Simulation summary

At the PBEsol level, a (11-20)-oriented surface of hexagonal Nb2BAs [P63/mmc] (film thickness 6.7 Å) shows a DOS within ~0.2 eV of E_F of 0.631 states/eV per atom.
According to HSEsol, a film, in (10-10) orientation, of CaMgAu2 (≈9-Å-thick layer with the outermost Au substituted by Cu, indices in the ordered crystal's lattice basis) has a DOS within ~0.2 eV of E_F of 0.365 states/eV per atom.
At the r2SCAN level, the (11-20) surface of Hf3C2 [R-3m] (6.5 Å film) shows a DOS within ~0.2 eV of E_F of 0.632 states/eV per atom.
According to r2SCAN+rVV10, a (110)-oriented surface of tetragonal CoCu3Al4 [P4/mmm] (film thickness 8.2 Å) has a DOS within ~0.2 eV of E_F of 0.275 states/eV per atom, a degree of spin polarisation around E_F of 4.90 % and a largest on-site spin moment of 1.251 μB.
At the vdW-DF3-opt2 level, Ag2CuAl [P4mm] shows a DOS within ~0.2 eV of E_F of 0.250 states/eV per atom and a mean carrier speed at the Fermi energy of 10.31 10⁵ m/s.
At the r2SCAN+SOC level, Ti3Ir2Pt [P4/mmm] shows a DOS within ~0.2 eV of E_F of 0.949 states/eV per atom.
According to r2SCAN+SOC, the (010) surface of SrAgAl2Si [Imm2] (6.6 Å film) has a DOS within ~0.2 eV of E_F of 0.406 states/eV per atom.
At the PBEsol level, a (11-20)-oriented surface of trigonal PtCu4Ga [P-3m1] (film thickness 4.1 Å) (remark: doubtful: the k-mesh, or the interpolation on it, may be too coarse) shows a DOS within ~0.2 eV of E_F of 0.523 states/eV per atom.
According to PBEsol, a (11-20)-oriented surface of rhombohedral Hf2CSb [R-3m] (film thickness 10.1 Å) has a DOS within ~0.2 eV of E_F of 0.560 states/eV per atom.
At the r2SCAN+rVV10 level, a (11-20)-oriented surface of hexagonal V4ZnGeC2 [P-6m2] (film thickness 4.4 Å) shows a DOS within ~0.2 eV of E_F of 0.496 states/eV per atom.
At the HSE06 level, a (001)-oriented surface of orthorhombic Ta6W5Al [Immm] (film thickness 6.8 Å) shows a DOS within ~0.2 eV of E_F of 0.607 states/eV per atom.
According to HSE06, a (110)-oriented surface of tetragonal Zr5FeZn4 [P4/mmm] (film thickness 9.2 Å) has a DOS within ~0.2 eV of E_F of 0.414 states/eV per atom, a degree of spin polarisation around E_F of -6.39 % and a largest on-site spin moment of 2.869 μB.